Computed values

DFT (PBEsol) gives Ba₂HfO₄ in I4/mmm (remark: without LO-TO splitting) a highest-frequency Γ mode without LO–TO splitting of 541 cm-1.
r2SCAN+D3(BJ)-ATM gives CsKRb₂Mg₄P₄ in I4mm (remark: without LO-TO splitting) a highest-frequency Γ mode without LO–TO splitting of 345 cm-1.
rVV10 predicts that Ti₃Se₅Te in P3m1 (remark: without LO-TO splitting) has a highest-frequency Γ mode without LO–TO splitting of 296 cm-1.
PET-OMat-S (machine-learned potential) gives La₂Ag₃Cu in Cm (remark: without LO-TO splitting) a highest-frequency Γ mode without LO–TO splitting of 154 cm-1.
Stillinger-Weber (force field) gives Hg₃Zn₅S₅Se₃ in P3m1 (+2.4% isotropic strain within the (0001) plane) (remark: without LO-TO splitting) a highest-frequency Γ mode without LO–TO splitting of 440 cm-1.
DFT (PBEsol) gives Au2SiS3 in Cc (remark: without LO-TO splitting) a highest-frequency Γ mode without LO–TO splitting of 560 cm-1.
SevenNet-l3i5 (machine-learned potential) predicts that Sr2CN2F2 in P-3m1 (+0.5% uniaxial strain along [1-100]) (remark: without LO-TO splitting) has a highest-frequency Γ mode without LO–TO splitting of 2134 cm-1.
DFT (PBEsol) gives Li3Lu2ScTe6 in P-31m (remark: without LO-TO splitting) a highest-frequency Γ mode without LO–TO splitting of 294 cm-1.
PET-MAD-S 1.6 (machine-learned potential) gives Cs₂TeF₄Cl₂ in I4/mmm (remark: without LO-TO splitting) a highest-frequency Γ mode without LO–TO splitting of 498 cm-1.
In experiments on TiO2 (rutile, P42/mnm), the highest zone-centre phonon is 826 cm⁻¹ (Raman-active B2g mode). r2SCAN+D3(BJ) predicts that titania in R3m (remark: without LO-TO splitting) has a highest-frequency Γ mode without LO–TO splitting of 761 cm-1.
PET-OMAD-S (machine-learned potential) predicts that Sn₂Ge₃ in Imma (remark: without LO-TO splitting) has a highest-frequency Γ mode without LO–TO splitting of 240 cm-1.
DFT (PBEsol) gives PdZn5 in P-62m (remark: without LO-TO splitting) a highest-frequency Γ mode without LO–TO splitting of 228 cm-1.